1. Zn(OH)$_{2}$·H$_{2}$O in R3: DFT (r2SCAN) ε(0) 5.2
2. Hg8Mo3O13 in P-1: r2SCAN+rVV10 ε(0) 16.1
3. Ruddlesden-Popper MnCa$_{2}$O$_{4}$ in I4$_{1}$/acd: r2SCAN+U, with HSE06's ε∞ ε(0) 21.6
4. MgTe2 in Pnnm: HSEsol ε(0) 11.7
5. Pb4MgS5 in R-3m: r2SCAN+rVV10 ε(0) 89.2
6. TiO2-OI in Pbca: hybrid DFT (HSE06) ε(0) 29.7 [experimental value: static permittivity = 78 (brookite, 298 K, at 1 MHz)]
7. Nb$_{3}$ScO$_{6}$ in P$\bar{6}$2m: hybrid DFT (HSE06) ε(0) 13.9
8. ordered Na$_{4}$Sr$_{0.5}$Ca$_{0.5}$Fe$_{3}$P$_{4}$O$_{16}$ in P$\bar{1}$: r2SCAN+U, with HSE06's ε∞ ε(0) 10.6
9. UWO6 in P21/c: r2SCAN+U ε(0) 10.3
10. BaCdGeS4 in Fdd2: r2SCAN+rVV10 ε(0) 8.6
11. PrHf2F11 in Ibam: DFT (r2SCAN) ε(0) 7.3
12. trigonal MgTiAs2O6 in P3m1: DFT (r2SCAN) ε(0) 22.6
13. MoVCuO$_{6}$ in C2: PBEsol+U ε(0) 93.1
14. KBaTiNbO6 in Pm: DFT (r2SCAN) ε(0) 56.7
15. Zn$_{5}$Ba$_{2}$O$_{7}$ in Cmc2$_{1}$: DFT (r2SCAN) ε(0) 13.8
16. Ti$_{8}$O$_{13}$ in R$\bar{3}$: r2SCAN+U, with HSE06's ε∞ ε(0) 19.8